Crystal & Symmetry & Method & Result & lab value \\
\hline
ZnBeS2 & F-43m & DFT (r2SCAN) & density 3.38 g/cm³; energy above competing phases 51 meV/atom; cohesive energy 3.85 eV/atom & - \\
PdCu$_3$Sb & #129 & DFT (r2SCAN) & density 9.40 g/cm³; energy above competing phases 75 meV/atom; cohesive energy 3.75 eV/atom; states at Fermi level 0.38 per eV per atom & - \\
Ti$_4$Sn$_{11}$WO$_{32}$ & #42 & r²SCANh & density 6.57 g/cm³; energy above competing phases 41 meV/atom & - \\
Ba$_{16}$AcSn$_{15}$O$_{47}$F & #1 & B3LYP & density 6.91 g/cm³; energy above competing phases 30 meV/atom & - \\
ZrGa$_2$Ge & #119 & DFT (r2SCAN) & density 7.30 g/cm³; energy above competing phases 77 meV/atom; cohesive energy 4.24 eV/atom; states at Fermi level 0.20 per eV per atom & - \\
MgB$_3$N & #71 & DFT (r2SCAN) & density 2.64 g/cm³; energy above competing phases 240 meV/atom; cohesive energy 5.44 eV/atom & - \\
LiSi$_2$N$_3$ & #60 & DFT (r2SCAN) & density 2.98 g/cm³; energy above competing phases 11 meV/atom; cohesive energy 5.52 eV/atom & - \\
SrTa$_2$O$_4$ & #59 & DFT (r2SCAN) & density 9.14 g/cm³; energy above competing phases 79 meV/atom; cohesive energy 7.02 eV/atom & - \\
CuIn$_5$Se$_4$S$_4$ & #216 & r²SCAN+rVV10 & density 5.44 g/cm³; energy above competing phases 23 meV/atom; cohesive energy 3.56 eV/atom & - \\
LaB$_3$N & #139 & DFT (r2SCAN) & density 5.16 g/cm³; energy above competing phases 81 meV/atom; cohesive energy 6.37 eV/atom; states at Fermi level 0.10 per eV per atom & - \\
SnS & #13 & r²SCAN+rVV10 & density 4.96 g/cm³; energy above competing phases 44 meV/atom; cohesive energy 3.75 eV/atom & SnS (Pnma): density = 5.08 g/cm³ (288 to 298 K), cohesive energy = 682 kJ/mol (heats of formation) \\
Ti4In2GaC2 & P63/mmc & DFT (r2SCAN) & density 6.24 g/cm³; energy above competing phases 56 meV/atom; cohesive energy 5.30 eV/atom; states at Fermi level 0.48 per eV per atom & - \\